r²SCAN gives In₂Mg₂Ca₃ (space group #71) a wavelength of the dip in R(λ) of 410 nm and a R_min at the reflectivity dip of 47 %.
r²SCAN+rVV10 predicts that SrYAgTe2Se (space group Cmcm) has an effective electron mass in the a direction of 0.36 m_0, an effective mass of electrons along the crystallographic b axis of 0.72 m_0 and an electron effective mass along the c axis of 1.0 m_0.